First-principles data

HISS run on Co7Rh3 (110) (Amm2, #38), film 7.8 angstroms in thickness finished: electronic density of states near the Fermi level (within about 0.2 eV) = 0.226 states/eV per atom, spin polarization near E_F = 7.52 %, largest local magnetic moment (spin contribution) = 2.321 μ_B